DFT results

| crystal | system | method | remark | E_ads of the molecule (negative = bound) [eV] |
|---|---|---|---|---|
| amorphous SiO2 surface bearing 4.1 OH groups per nm² | H2 adsorbed on a full inhibitor layer of HCOOH (bound by HCOOH + OH* → CHO2* + H2O; 4.1 per nm²), A = 1.45 nm² per cell | HSE06-D3(BJ)//r2SCAN+rVV10 | r2SCAN+rVV10 missed its lab check on layers' densities and losses; one patch of a glass that a learned potential made; the slab has a lower form | -0.11 |
| bare tungsten(110) | H2O adsorbed on a full inhibitor layer of ethanol (bound by EtOH → C2H5O* + ½ H2; 6.7 per nm²), A = 1.48 nm² per cell | RPBE//r2SCAN+rVV10 | r2SCAN+rVV10 missed its lab check on layers' densities and losses; includes a rearrangement of the surface | 0.29 |
| amorphous Si3N4 surface with 4.3 NH2 nm⁻² and 4.3 NH nm⁻² | trimethoxy(propyl)silane adsorbed, A = 1.16 nm² per cell | rev-vdW-DF2//r2SCAN+rVV10 | not checked against measurements; one patch of a glass that a learned potential made; the slab has a lower form | -0.81 |
| bare Ru(0001) | tricarbonyl(trimethylenemethane)ruthenium adsorbed on a full inhibitor layer of C6H6 (bound by C6H6 → C6H6*; 2.5 per nm²), 1.57 nm² cell | r2SCAN+rVV10 | not checked against measurements | -0.54 |